compound & system & theory & R_Zr–S [Å] \\
\hline
gaseous ZrS⁺ & doublet, cation of: zirconium monosulfide & ωB97X-D3(BJ) & 2.126 \\